{"compound": "Ta₃Mo₄", "space_group": "R3̄m, #166", "method": "EAM (force field)", "G_VRH [GPa]": 94.74, "polycrystalline Young's modulus (Hill) [GPa]": 249.6, "second-order elastic constant C11 [GPa]": 361.9, "second-order elastic constant C12 [GPa]": 168.7, "second-order elastic constant C13 [GPa]": 158.5, "second-order elastic constant C33 [GPa]": 357.9}
{"compound": "Cu₂TeBr₆", "space_group": "R3̄, #148", "system": "freestanding sheet, 1-layer-thick film", "method": "HISS", "electron affinity (EA) [eV]": 4.19}
{"compound": "Ca4SnP", "space_group": "P4/mmm", "system": "(101) surface, 16.4 Å film", "method": "mBEEF", "remark": "doubtful: it includes the strain energy of another functional's geometry", "E_surf [J/m2]": 0.49}
{"compound": "HfTi₃O₈", "space_group": "Cm, #8", "system": "neutral point defect Tiᵢ, supercell size: 36 atoms", "method": "DD-RSH-CAM", "theoretical maximum gap around the Fermi energy [eV]": 3.649, "theoretical highest occupied to lowest unoccupied eigenvalue gap [eV]": 1.594}
{"compound": "In₄NP₃ (112̄0) surface", "space_group": "P3m1, #156", "system": "thickness t = 6.0 Å", "method": "r2SCAN meta-GGA", "mean NN distance [angstrom]": 2.368, "distance between the top and bottom atomic planes of the slab [angstrom]": 4.643, "shortest interatomic distance [angstrom]": 2.063}
{"compound": "Ga₂AlAs₃ (010) surface", "space_group": "Cc, #9", "system": "thickness t = 10.4 Å", "method": "r2SCAN meta-GGA", "electron affinity (EA) [eV]": 3.73}
{"compound": "PtPd4Bi", "space_group": "C2/m", "system": "(010) surface, 8.5 Å film", "method": "HSE06 hybrid DFT", "theoretical electronic band gap [eV]": 0.00}
{"compound": "Mg₂SeI₂", "space_group": "R3̄m, #166", "method": "HSE06+D3", "electron effective mass [m0]": 0.42}
{"compound": "InGa₄N₅", "space_group": "Imm2, #44", "system": "point defect Si_{N} (next to 2 Ga and 2 In), 1 out of 15", "method": "vdW-DF-cx", "remark": "doubtful", "total spin moment per cell [Bohr magnetons]": 0.134, "maximum atom-resolved spin moment [Bohr magnetons]": 0.042}
{"compound": "BaAu₁₁Zn", "space_group": "C2/m, #12", "method": "r2SCAN meta-GGA", "density of states N(E) averaged over approximately E_F ± 0.4 eV [states/eV per atom]": 0.265}
{"compound": "Mg₅Zn", "space_group": "Pmmm, #47", "method": "HSE12s", "density of states N(E) averaged over approximately E_F ± 0.4 eV [states/eV per atom]": 0.347}
{"compound": "Sn3Se4", "space_group": "C2/m", "system": "(110) surface, 3.8 Å film", "method": "DFT-LDA", "remark": "doubtful: it includes the strain energy of another functional's geometry", "E_surf [J/m2]": 0.52}
{"compound": "Y₃GaS₆", "space_group": "Cmc2₁, #36", "method": "r2SCAN meta-GGA", "lattice parameter a [angstrom]": 10.70, "b-axis length [angstrom]": 13.29, "length of lattice vector c [angstrom]": 6.451}
{"compound": "Cu₆Zn₅Ge", "space_group": "P2/m, #10", "system": "neutral point defect Nᵢ, supercell size: 24 atoms", "method": "r2SCAN+SOC", "density of states N(E) averaged over approximately E_F ± 0.4 eV [states/eV per atom]": 0.236}
{"compound": "Cs₄CuBr₃", "space_group": "Cmmm, #65", "method": "DFT (PBEsol)", "remark": "doubtful", "hole conductivity effective mass (directional harmonic mean) [m0]": 1.915}
{"compound": "bcc Fe", "space_group": "Im-3m", "measured": "ordered moment 2.2 μB (bcc, for Fe, 0 K, neutron diffraction)", "method": "r2SCAN+rVV10", "density of states N(E) averaged over approximately E_F ± 0.4 eV [states/eV per atom]": 0.756, "spin polarisation near the Fermi level [%]": -61.14, "maximum atom-resolved spin moment [Bohr magnetons]": 2.775}
{"compound": "PtPd₈Sn₂ (001) surface", "space_group": "Immm, #71", "system": "thickness t = 11.8 Å", "method": "r2SCAN+SOC", "density of states N(E) averaged over approximately E_F ± 0.2 eV [states/eV per atom]": 0.535}
{"compound": "Nb₆Si₃S₃Te₂Se", "space_group": "P31m, #157", "method": "r2SCAN+D3(BJ)", "volumetric mass density [g/cc]": 5.824, "mean NN distance [angstrom]": 2.553, "lattice parameter a [angstrom]": 6.187, "length of lattice vector c [angstrom]": 9.221, "mean Te–neighbor distance (3 nearest neighbors) [angstrom]": 2.835, "mean Se–neighbor distance (3 nearest neighbors) [angstrom]": 2.639}
{"compound": "Rb₂NaMnF₆", "system": "(100)-oriented slab, with a thickness of about 12 Å", "method": "r2SCAN meta-GGA", "total magnetic moment per atom [μB/atom]": 0.40}
{"compound": "In₂TeS", "system": "freestanding sheet", "method": "rev-vdW-DF2", "remark": "doubtful", "IP [eV]": 5.81}
{"compound": "NbW", "space_group": "P4/nmm", "system": "(100) surface, 11.3 Å film", "method": "DFT (PBEsol)", "density of states N(E) averaged over approximately E_F ± 0.2 eV [states/eV per atom]": 0.787}
{"compound": "SrAg₃Al₂", "space_group": "P6/mmm, #191", "system": "point defect In_{Ag}, 1 out of 18", "method": "r2SCAN meta-GGA", "substitution energy [eV]": -0.05}
{"compound": "potassium nitrite (KNO₂)", "space_group": "P2₁/c, #14", "system": "(010)-oriented surface, thickness t = 4.8 Å", "method": "HSE06 hybrid DFT", "theoretical electronic band gap [eV]": 4.73}
{"compound": "Sc₄RhPd₃", "space_group": "P4/mmm, #123", "method": "PET-MAD-S 1.6 (machine-learned potential)", "bulk modulus B_0 [GPa]": 108}
{"compound": "Pb₃S₂Te", "space_group": "C2/c, #15", "method": "HSE06 hybrid DFT", "theoretical electronic band gap [eV]": 0.96}
{"compound": "Cd₂TaPd₉", "space_group": "P4/mmm, #123", "method": "DFT (PBEsol)", "theoretical electronic band gap [eV]": 0.00}
{"compound": "Cu₂Al₃", "space_group": "P3̄m1, #164", "system": "point defect As_{Al} (6-fold site), 1 out of 18", "method": "r2SCAN meta-GGA", "lattice parameter a [angstrom]": 4.124, "length of lattice vector c [angstrom]": 5.009, "average nearest-neighbor distance at the 6-coordinate dopant site [angstrom]": 2.585, "relative variation of the volume per atom [%]": 1.524}
{"compound": "ZnAu₂F₈", "space_group": "P2₁/c, #14", "system": "point defect Ga_{Zn}, 1 out of 4", "method": "PBE0", "theoretical maximum gap around the Fermi energy [eV]": 3.389, "total spin moment per cell [Bohr magnetons]": 1, "maximum atom-resolved spin moment [Bohr magnetons]": 0.165}
{"compound": "Ca2NiTe4O10Cl2", "space_group": "P-1", "system": "neutral O vacancy (site 5 of 5), 38-atom cell", "method": "r2SCAN meta-GGA", "theoretical maximum gap around the Fermi energy [eV]": 1.864, "theoretical highest occupied to lowest unoccupied eigenvalue gap [eV]": 1.864}
{"compound": "Ga₅Al₃P₅As₃", "space_group": "P1, #1", "system": "neutral point defect Vac_{Ga} (site 1 of 5), 32 atoms per supercell, pure elements as reference", "method": "DFT (PBEsol)", "defect formation enthalpy ΔH_f [eV]": 2.93}
{"compound": "TiMnIrZn", "system": "(110)-oriented slab, t ≈ 8 Å, outermost Ti atoms replaced with Hf", "method": "DFT (PBEsol)", "total magnetic moment per atom [μB/atom]": 0.65}
{"compound": "Sr4SbBr5", "space_group": "C2/m", "system": "(100) surface, 9.2 Å film", "method": "optB86b-vdW", "IP [eV]": 3.85}